Task: estimate the PET-MAD-S 1.6 (machine-learned potential) result for MgCu2In2S5 in Cm.
Answer: formation energy -0.85 eV/atom